Computed values

Within r2SCAN ΔSCF on r2SCAN+rVV10 geometries, a Si atom (in Cl5Si2; bonded to 3 Cl and Si) of reacted Si2Cl6 (split into Cl5FSi2 (with F from the slab, on Hf) and Cl (on Hf)) on amorphous HfO2 surface at a coverage of 6.7 F atoms per nm² (adsorbate coverage of 0.84 per nm²) (remark: not checked against measurements; one small patch, and a learned potential made the glass; the surface is metastable, as it has a lower form; other products may be lower) is found to have a Si 2p3/2 core-level shift (CLS) from the line of Si with bonds to 3 Cl and to Si in gas-phase Si2Cl6 of -0.10 eV, a ΔBE_initial-state(Si 2p3/2) vs. Si bonded to 3 Cl and Si in Si2Cl6(g) of 0.69 eV and a final-state contribution to the Si 2p3/2 core-level shift relative to Si bonded to 3 Cl and Si in gas-phase Si2Cl6 of -0.79 eV.

Within PBEsol ΔSCF on r2SCAN+rVV10 geometries, a Si atom (in a molecule with no bond to the surface; bonded to 3 O and C) of intact adsorbed (3-aminopropyl)triethoxysilane on silylated SiO2 (α-cristobalite, (101) face) with 2.4 –OSi(CH₃)₃ and 2.4 residual OH per nm² (adsorbate coverage of 0.61 per nm²) (remark: not checked against measurements; one of several forms of this termination) is found to have a core-level Si 2p3/2 binding-energy shift (relative to Si bonded to 3 O and C in gaseous APTES) of -0.38 eV.

Within HSE06 ΔSCF on r2SCAN+rVV10 geometries, a Si atom (in Cl2Si; bonded to 2 Cl, and to 3 O of the surface) of the adsorbed product of the step SiCl3* → SiCl2* + Cl* (earlier: Si2Cl6 dissociates at its bond to SiCl3; SiCl3 = trichlorosilyl) on pristine (0001) facet of α-phase Al2O3 (adsorbate coverage of 0.73 per nm²) (remark: not checked against measurements; the product may have lower forms; less sure, as electrons probably drifted into a level that the hole pulls down) is found to have a Si 2p3/2 core-level shift (CLS) from the line of Si with bonds to 3 Cl and to Si in gas-phase Si2Cl6 of -0.24 eV.